Simulation summary

## MgAg$_2$SnS$_4$ (P-42m), biaxially strained by -1% in the (001) plane
DFT (r2SCAN) results
lowest optical phonon at the zone centre (negative if imaginary): 30.95 cm⁻¹

## kotulskite (palladium monotelluride), -2.25% uniaxial deformation along [0001], cell otherwise fixed
PET-OMat-S (machine-learned potential) results
lowest optical phonon at the zone centre (negative if imaginary): 68.46 cm⁻¹

## Hf$_2$ZrS$_3$Se$_3$ (P3m1), pressure: 0.5 GPa
MACE-MPA-0+D3(BJ) (machine-learned potential) results
lowest optical phonon at the zone centre (negative if imaginary): 18.03 cm⁻¹

## LaAuO$_2$ (R-3m)
DFT (PBEsol) results
lowest optical phonon at the zone centre (negative if imaginary): 82.84 cm⁻¹
mean electronic relative permittivity: 5.239
long-wavelength refractive index (mean over directions): 2.289
birefringence (extraordinary less ordinary index): -0.032

## B1 zirconium carbide, biaxially strained by +3% in the (110) plane
DFT (PBEsol) results
lowest optical phonon at the zone centre (negative if imaginary): 360.1 cm⁻¹

## MgCdZn3S5 (R3m), -1% biaxial strain in the (0001) plane
DFT (PBEsol) results
lowest optical phonon at the zone centre (negative if imaginary): 32.25 cm⁻¹
mean electronic relative permittivity: 5.717
long-wavelength refractive index (mean over directions): 2.391
birefringence (extraordinary less ordinary index): 0.003

## TiHfSb (I4/mmm)
PET-MAD-S 1.6 (machine-learned potential) results
lowest optical phonon at the zone centre (negative if imaginary): 73.62 cm⁻¹

## Sn$_3$HfO$_8$ (P-4m2), pressure: 2.5 GPa
HSE12s results
lowest optical phonon at the zone centre (negative if imaginary): 47.54 cm⁻¹

## L12 VRh$_3$, -1.5% strain applied along the [111] axis
hybrid DFT (HSE06) results
lowest optical phonon at the zone centre (negative if imaginary): 118.1 cm⁻¹

## TiSn2S4Se2 (P-3m1)
r²SCAN+rVV10 results
lowest optical phonon at the zone centre (negative if imaginary): 19.81 cm⁻¹

## P-Ti$_3$AlC, +2.25% strain applied along the [110] axis
HSEsol results
lowest optical phonon at the zone centre (negative if imaginary): 214.2 cm⁻¹

## Zr2PtS6 (P-3m1), +2% uniaxial strain along [1-100]
rVV10 results
lowest optical phonon at the zone centre (negative if imaginary): 26.97 cm⁻¹

## AlScO$_3$ (P2$_1$/m)
DFT (r2SCAN) results
lowest optical phonon at the zone centre (negative if imaginary): 186.9 cm⁻¹
mean lattice thermal conductivity at 300 K: 8.492 W/(m K)
mean lattice thermal conductivity at 300 K with a single isotope of each element: 8.495 W/(m K)

## LaAg$_2$Al$_2$ (I4/mmm), +2% strain applied along the [110] axis
DFT (PBEsol) results
lowest optical phonon at the zone centre (negative if imaginary): 48.80 cm⁻¹

## BaPdO$_3$ (C2/m)
MACE-MPA-0 (machine-learned potential) results
lowest optical phonon at the zone centre (negative if imaginary): 46.46 cm⁻¹

## Cd$_2$Mg$_4$S$_3$Se$_3$ (P3m1)
DFT (PBEsol) results
lowest optical phonon at the zone centre (negative if imaginary): 24.78 cm⁻¹

## RbIrTe2 (P63/mmc), on the lattice of CsIrTe2
DFT (r2SCAN) results
lowest optical phonon at the zone centre (negative if imaginary): 20.47 cm⁻¹
mean electronic relative permittivity: 10.71
long-wavelength refractive index (mean over directions): 3.272

## La$_4$Mg$_3$Ga (R-3m), pressure: 3 GPa
hybrid DFT (HSE06) results
lowest optical phonon at the zone centre (negative if imaginary): 70.26 cm⁻¹

## TiCuIn (P6$_3$/mmc)
DFT (r2SCAN) results
lowest optical phonon at the zone centre (negative if imaginary): 77.42 cm⁻¹

## CaMo$_2$O$_5$ (P2$_1$/m), biaxially strained by -1.5% in the (100) plane
DFT (r2SCAN) results
lowest optical phonon at the zone centre (negative if imaginary): -203.7 cm⁻¹

## MgCdSi$_2$P$_4$ (I-4)
PET-MAD-S 1.6 (machine-learned potential) results
lowest optical phonon at the zone centre (negative if imaginary): 94.03 cm⁻¹
mean lattice thermal conductivity at 300 K: 12.77 W/(m K)
lattice thermal conductivity across the c axis at 300 K: 13.27 W/(m K)
lattice thermal conductivity along the c axis at 300 K: 11.77 W/(m K)
mean lattice thermal conductivity at 300 K with a single isotope of each element: 13.11 W/(m K)

## Au$_2$Ag$_3$ (C2/m)
HSE12s results
lowest optical phonon at the zone centre (negative if imaginary): 74.32 cm⁻¹

## Sr$_3$BAsO$_3$ (P6$_3$/mmc)
SevenNet-l3i5 (machine-learned potential) results
lowest optical phonon at the zone centre (negative if imaginary): 56.32 cm⁻¹

## Ba2InPO6 (Fm-3m), +0.75% biaxial strain in the (001) plane
DFT (r2SCAN) results
lowest optical phonon at the zone centre (negative if imaginary): 140.8 cm⁻¹

## HfSi3C4 (Amm2)
PET-OMAD-S (machine-learned potential) results
lowest optical phonon at the zone centre (negative if imaginary): 121.1 cm⁻¹

## MgSnO3 (P21/m), -0.8% uniaxial strain along [010]
PET-OMat-S (machine-learned potential) results
lowest optical phonon at the zone centre (negative if imaginary): 88.27 cm⁻¹

## Zr$_2$BiSb (R3m), -2.25% uniaxial deformation along [0001], cell otherwise fixed
DFT (PBEsol) results
lowest optical phonon at the zone centre (negative if imaginary): 112.6 cm⁻¹

## K$_2$Sn$_2$PSb (P3m1)
DFT (r2SCAN) results
lowest optical phonon at the zone centre (negative if imaginary): 37.67 cm⁻¹

## YTi2N3 (I4/mmm), at 1.5 GPa
DFT (PBEsol) results
lowest optical phonon at the zone centre (negative if imaginary): 194.2 cm⁻¹

## MgMoSe$_4$ (C2/c), biaxially strained by -1.5% in the (010) plane
r²SCAN+rVV10 results
lowest optical phonon at the zone centre (negative if imaginary): -48.98 cm⁻¹

## MgTiPtCu (F-43m)
EAM (force field) results
lowest optical phonon at the zone centre (negative if imaginary): 130.1 cm⁻¹

## Hg$_4$SnSe$_5$ (I4/mmm)
DFT (PBEsol) results
lowest optical phonon at the zone centre (negative if imaginary): 24.09 cm⁻¹